Calculations on Ba2ZnGaN (space group P21/m) with r2SCAN+rVV10 yield a normalized volume derivative of the magnetic moment, (V/M)(dM/dV) of 0.38 and an inverse volume compressibility of 37.9 GPa.
With r²SCAN, we obtain for Cr4Al3 (space group I4/mmm) a normalized volume derivative of the magnetic moment, (V/M)(dM/dV) of 2.01 and an inverse volume compressibility of 109 GPa.
Calculations on ScVAs (space group Pnma) with r²SCAN yield a normalized volume derivative of the magnetic moment, (V/M)(dM/dV) of 5.75 and an inverse volume compressibility of 114 GPa.
With r²SCAN, we obtain for CsTi5Se8 (space group C2/m) a normalized volume derivative of the magnetic moment, (V/M)(dM/dV) of 1.53 and an inverse volume compressibility of 49.3 GPa.
Calculations on VRh2Pt (space group P4/mmm) with r²SCAN yield a normalized volume derivative of the magnetic moment, (V/M)(dM/dV) of 4.93 and an inverse volume compressibility of 266 GPa.
Calculations on MnFeGa (space group P63/mmc) with r²SCAN yield a normalized volume derivative of the magnetic moment, (V/M)(dM/dV) of 0.65 and an inverse volume compressibility of 127 GPa.
With r²SCAN, we obtain for Y2FeSn4 (space group Amm2) a normalized volume derivative of the magnetic moment, (V/M)(dM/dV) of 1.10 and an inverse volume compressibility of 66.3 GPa.
Calculations on VCuGa (space group I4mm) with r²SCAN yield a normalized volume derivative of the magnetic moment, (V/M)(dM/dV) of 2.20 and an inverse volume compressibility of 133 GPa.
With r²SCAN, we obtain for NaCu3Ru4O12 (space group Im-3) a normalized volume derivative of the magnetic moment, (V/M)(dM/dV) of 0.81 and an inverse volume compressibility of 237 GPa.
Calculations on EuNiIO6 (space group P312) with r²SCAN yield a normalized volume derivative of the magnetic moment, (V/M)(dM/dV) of 0.04 and an inverse volume compressibility of 126 GPa.
With r²SCAN, we obtain for HfTi2Nb (space group P4/mmm) a normalized volume derivative of the magnetic moment, (V/M)(dM/dV) of 1.40 and an inverse volume compressibility of 115 GPa.
With r2SCAN+U, we obtain for Mn3Cr2Ti(PO4)6 (space group P1) a normalized volume derivative of the magnetic moment, (V/M)(dM/dV) of 0.21 and an inverse volume compressibility of 135 GPa.
Calculations on TiNi5Al4 (space group P4/mmm) with r²SCAN yield a normalized volume derivative of the magnetic moment, (V/M)(dM/dV) of 2.36 and an inverse volume compressibility of 174 GPa.
Calculations on Y2Ni3PtGe4 (space group P-4m2) with r²SCAN yield a normalized volume derivative of the magnetic moment, (V/M)(dM/dV) of 1.82 and an inverse volume compressibility of 137 GPa.
Calculations on Ta3Co3N (space group Fd-3m) with r²SCAN yield a normalized volume derivative of the magnetic moment, (V/M)(dM/dV) of 1.79 and an inverse volume compressibility of 240 GPa.
With r²SCAN, we obtain for ortho-II YBCO6.5 a normalized volume derivative of the magnetic moment, (V/M)(dM/dV) of 2.39 and an inverse volume compressibility of 101 GPa.
With r²SCAN, we obtain for Ti5Fe4In (space group P4/mmm) a normalized volume derivative of the magnetic moment, (V/M)(dM/dV) of 3.16 and an inverse volume compressibility of 103 GPa.
Calculations on Ni8Al (space group I4/mmm) with r²SCAN yield a normalized volume derivative of the magnetic moment, (V/M)(dM/dV) of 1.28 and an inverse volume compressibility of 210 GPa.
Calculations on Tb3Co3Ga (space group Cmcm) with r²SCAN (remark: 4f moments left out) yield a normalized volume derivative of the magnetic moment, (V/M)(dM/dV) of 1.75 and an inverse volume compressibility of 82.2 GPa.
With r2SCAN+U, we obtain for Ce7O12 (space group R-3) a normalized volume derivative of the magnetic moment, (V/M)(dM/dV) of 0.14 and an inverse volume compressibility of 147 GPa.
Calculations on MgV4Ru5 (space group P4/mmm) with r²SCAN yield a normalized volume derivative of the magnetic moment, (V/M)(dM/dV) of 5.38 and an inverse volume compressibility of 210 GPa.
With r²SCAN, we obtain for MoCr22C6 (space group Fm-3m) a normalized volume derivative of the magnetic moment, (V/M)(dM/dV) of 7.59 and an inverse volume compressibility of 88.1 GPa.
With r²SCAN, we obtain for ScCo4Ge2 (space group P42/mnm) a normalized volume derivative of the magnetic moment, (V/M)(dM/dV) of 1.20 and an inverse volume compressibility of 152 GPa.
Calculations on HfTi4Rh (space group C2/m) with r²SCAN yield a normalized volume derivative of the magnetic moment, (V/M)(dM/dV) of 3.36 and an inverse volume compressibility of 133 GPa.